DFT results

Ba2BiI (R-3m) by DFT (r2SCAN) => formation energy per atom -1.7 eV/atom
Au-Sn compound AuSn (Pnma) by DFT-PBEsol => formation energy per atom -0.2 eV/atom [experiment: AuSn (nickel arsenide structure, P63/mmc): formation enthalpy = -31 kJ/mol]
AsBi3P2 (Cm) by vdW-DF3-opt2 => formation energy per atom 0.1 eV/atom
cobalt silver silicide Co2AgSi2 (P4/mbm) by DFT-PBEsol => formation energy per atom -0.4 eV/atom
HfZrN2O (I4mm) by DFT (r2SCAN) => formation energy per atom -2.5 eV/atom
strontium zinc nitride SrZn2N2 (P-3m1) by DFT (r2SCAN) => formation energy per atom -0.4 eV/atom
magnesium cadmium mercury selenide MgCdHg2Se4 (P3m1) by WC (remark: doubtful: it includes the strain energy of another functional's geometry) => formation energy per atom -0.5 eV/atom
Zn3HgSn8 (Pm-3m) by DFT-PBEsol => formation energy per atom 0.1 eV/atom
Y-Ti-Pt-Pd compound YTiPtPd (F-43m) by DFT (r2SCAN) => formation energy per atom -0.8 eV/atom
strontium magnesium arsenide SrMg5As4 (P-3m1) by DFT (r2SCAN) => formation energy per atom -1.0 eV/atom
InGaB2N4 (I-42m) by PET-OMat-S (machine-learned potential) => formation energy per atom -0.2 eV/atom
AgCr2BiBr8 (I422) by DFT-PBEsol (remark: not the ground state) => formation energy per atom -0.6 eV/atom
Ca-Au-Al compound CaAuAl (P-62m) by DFT-PBEsol => formation energy per atom -0.7 eV/atom
AgSbAsF12 (P1) by DFT (r2SCAN) (remark: doubtful: it includes the strain energy of another functional's geometry) => formation energy per atom -2.1 eV/atom
Mg-Y-Al-Pb compound MgYAlPb2 (P3m1) by DFT (r2SCAN) => formation energy per atom -0.3 eV/atom
ZrSn3S5Se3 (R3m) by DFT-PBEsol => formation energy per atom -0.6 eV/atom
Ca4Zn2SbAsBi2 (Cm) by AM05 (remark: doubtful: it includes the strain energy of another functional's geometry) => formation energy per atom -0.7 eV/atom
lead metatantalate (P4/mmm) by DFT (r2SCAN) => formation energy per atom -2.7 eV/atom
FrCsAgScCl6 (F-43m) by r²SCAN+rVV10+SOC => formation energy per atom -2.2 eV/atom
Li2TeSeO6F2 (Cm) by DFT (LDA) (remark: doubtful: it includes the strain energy of another functional's geometry) => formation energy per atom -1.5 eV/atom
Al2Ga2N2PAs (Fmm2) by SevenNet-l3i5 (machine-learned potential) => formation energy per atom -0.4 eV/atom
Sc-Cd-Ni compound ScCdNi4 (F-43m) by DFT (r2SCAN) => formation energy per atom -0.3 eV/atom
rubidium copper oxide RbCuO (I4/mmm) by hybrid DFT (HSE06) (remark: doubtful: it includes the strain energy of another functional's geometry) => formation energy per atom -1.0 eV/atom
Mo-Nb-Ru-Cu compound Mo2NbRu2Cu (P4mm) by WC (remark: doubtful: it includes the strain energy of another functional's geometry) => formation energy per atom 0.1 eV/atom
zinc silicide ZnSi (P21/m) by DFT-PBEsol => formation energy per atom 0.2 eV/atom
titanium vanadium carbide Ti2VC3 (P-3m1) by PET-OMAD-S (machine-learned potential) => formation energy per atom -0.8 eV/atom
magnesium cadmium zinc telluride Mg2CdZnTe4 (Cm) by BEEF-vdW => formation energy per atom -0.7 eV/atom
niobium nickel silicide NbNi2Si2 (I4/mmm) by DFT (r2SCAN) => formation energy per atom -0.6 eV/atom
cobalt rhodium arsenide CoRh3As4 (Pm) by optB88-vdW => formation energy per atom -0.3 eV/atom
yttrium tantalum germanide YTaGe (P4/nmm) by PET-OMat-S (machine-learned potential) => formation energy per atom -0.6 eV/atom
Zn5S4Se (Imm2) by DFT (r2SCAN) => formation energy per atom -1.0 eV/atom
Sr-Cu compound SrCu (R-3m) by DFT-PBEsol => formation energy per atom -0.1 eV/atom